Compound, Space group, Theory, Remark, Energy of mixing from RbHPo and CsHPo in the Amm2 structure [meV/atom]
CsRbH₂Po₂, "Amm2, no. 38", WC, doubtful: it includes the strain energy of another functional's geometry, 3.613